hexagonal Mg15Sb (space group #187), Ag(Mg) center (site 2 of 5), site fraction 1/45 by hybrid DFT (HSE06) -> DOS within ~0.4 eV of EF 0.329 states/eV per atom
NiSi2 (space group Fm-3m) by DFT (r2SCAN) -> DOS within ~0.4 eV of EF 0.266 states/eV per atom
orthorhombic AsC4Nb8PZn2 (space group #44) by vdW-DF3-opt1 -> DOS within ~0.4 eV of EF 0.350 states/eV per atom
C15 Co2Zr by HISS -> DOS within ~0.4 eV of EF 0.703 states/eV per atom
1T-HfTe2 (space group #164), Gd(Hf) center, site fraction 1/9 by r²SCAN+D3(BJ) -> DOS within ~0.4 eV of EF 0.180 states/eV per atom, spin polarisation in the vicinity of the Fermi level 0.66 %, total magnetic moment per cell 6.946 μB, largest atomic spin magnetic moment 7.061 μB
NbCrB2 (space group Pm) by DFT (r2SCAN) -> DOS within ~0.4 eV of EF 0.481 states/eV per atom
monoclinic S8SnTaV2 (space group #10) by HSE06+D3(BJ) -> DOS within ~0.4 eV of EF 0.169 states/eV per atom, spin polarisation in the vicinity of the Fermi level 67.74 %, largest atomic spin magnetic moment 1.760 μB
orthorhombic AuBa2Cu (space group #26), neutral V(Cu) center, 32 atoms per supercell by DFT (PBEsol) -> DOS within ~0.4 eV of EF 0.692 states/eV per atom
cubic O6Sr2TaTi (space group #225), neutral Sr(Ti) center, 40 atoms per supercell by r²SCAN+SOC -> DOS within ~0.4 eV of EF 0.119 states/eV per atom
Cu6SnO8 (space group Fm-3m), neutral O interstitial, 30-atom cell by DFT (PBEsol) -> DOS within ~0.4 eV of EF 0.541 states/eV per atom
tetragonal Bi2MoTi5 (space group #139) by r²SCAN+SOC -> DOS within ~0.4 eV of EF 0.861 states/eV per atom
trigonal NiRu (space group #156), Cu(Ni) center (site 3 of 4), 25% Cu doping by DFT (PBEsol) -> DOS within ~0.4 eV of EF 1.184 states/eV per atom
LaPtGeSi (space group P21/m), Pb substituting for Ge, 1 in 8 by MVS -> DOS within ~0.4 eV of EF 0.334 states/eV per atom
tetragonal Cu4In2MgTi (space group #123), Pt(Cu) center, site fraction 1/16 by r²SCAN+SOC -> DOS within ~0.4 eV of EF 0.338 states/eV per atom
Ca8PtIn2 (space group P-1), Ag substituting for In, 1 in 6 by DFT (PBEsol) -> DOS within ~0.4 eV of EF 0.778 states/eV per atom
triclinic S10Ta2W3 (space group #1), Br(S) center (site 10 of 10), site fraction 1/20 by r²SCAN+D3(BJ) -> DOS within ~0.4 eV of EF 0.275 states/eV per atom
L10 IrNb, Pd(Ir) center, site fraction 1/16 by hybrid DFT (HSE06) -> DOS within ~0.4 eV of EF 0.622 states/eV per atom
tetragonal Ag3AlCa2Sn4 (space group #115), neutral Ag(i) center, 30 atoms per supercell by DFT (PBEsol) -> DOS within ~0.4 eV of EF 0.230 states/eV per atom
tetragonal BiPd12Sn3 (space group #123), neutral Pd(Sn) center (site 2 of 2), 32 atoms per supercell by DFT (PBEsol) -> DOS within ~0.4 eV of EF 0.616 states/eV per atom
cubic Al7Ni (space group #225), neutral V(Al) center (next to 10 Al and 2 Ni), 64 atoms per supercell by r²SCAN+rVV10 (remark: doubtful) -> DOS within ~0.4 eV of EF 0.443 states/eV per atom
WCr2 (space group Fd-3m), Ni substituting for Cr, 1 in 16 by BLYP -> DOS within ~0.4 eV of EF 1.232 states/eV per atom
trigonal Co8InZr3 (space group #156), Pd(Co) center (site 2 of 4), site fraction 1/24 by hybrid DFT (HSE06) -> DOS within ~0.4 eV of EF 0.386 states/eV per atom, spin polarisation in the vicinity of the Fermi level 2.27 %, total magnetic moment per cell 35.96 μB, largest atomic spin magnetic moment 2.057 μB
tetragonal AlPbY4Zn4 (space group #83) by r²SCAN+SOC (remark: doubtful) -> DOS within ~0.4 eV of EF 0.593 states/eV per atom
rhombohedral C5N3Zr8 (space group #166) by r²SCAN+SOC -> DOS within ~0.4 eV of EF 0.219 states/eV per atom